PtTeIBr (P21/m) by optB86b-vdW => theoretical band gap 0.0 eV
magnesium palladium antimonide Mg3Pd13Sb2 (P4/mmm), interstitial H (H_i) by r2SCAN => binding energy of one added H atom 0.54 eV, volume that one added H atom takes up 2.3 Å³, change of the cell's net moment with one H atom added 0.00 μB
SrY4S5 (I4/mmm) by r2SCAN => net magnetic moment 0.0 μB per atom
intermetallic LuIn3 (Pm-3m) by PBE => formation energy -0.3 eV per atom
GaSb (dopant: Zn, doping density: 10^19.05/cm³, growth: 700 °C at anion share 0.6) by VASP (PBEsol) => log10 of the holes per cm³ 19.54, acceptor level 0.0105 eV, log10 of the compensating charge per cm³ 14.86, supersaturation -0.774 eV
Ta2O3F4 (Cmcm), (100)-oriented surface by r²SCAN+rVV10 => surface energy 0.2 J/m²
NaYS2 (sodium yttrium sulfide) (R-3m) by r2SCAN => net magnetic moment 0.0 μB per atom
BaPt2 (Fd-3m) by r2SCAN => density 13.74 g/cm³, cohesive energy 5.33 eV/atom, states at Fermi level 0.46 per eV per atom
pirquitasite (silver zinc tin sulfide) (I-4) by r2SCAN => energy of the cheapest swap of two unlike atoms 0.56 eV
actinium ruthenium boride AcRu2B2 (Fddd), (110)-oriented surface by r2SCAN => work function 3.9 eV
Rb3Mg(PH2)2(PO4) (P-1) by r2SCAN => density 2.29 g/cm³, energy above competing phases 50 meV/atom, cohesive energy 3.73 eV/atom
Si, doped with 10^20.12 cm⁻³ Ga, grown at 1200 °C by our DFT code (r²SCAN) (remark: in holes, at the solubility limit) => log10 of the doping limit per cm³ 20.51
ordered NbO2Br0.5Cl0.5 (Pmn21) by HSE06 => theoretical least direct gap 2.80 eV
gadolinium aluminum silicide GdAlSi (I41md) by r2SCAN => volume 21 Å³ per atom
1:1:1 Br/OH/Sb-terminated Ge(111) surface (ε = +2.5%) by PBEsol => grafting energy -0.432 eV per site
strontium neodymium gallium oxide SrNdGaO4 (I4mm) by r2SCAN => shear modulus 87 GPa, Young's modulus 220 GPa